ScAl13N14 (P3) by DD-RSH-CAM => calculated bandgap energy 6.3 eV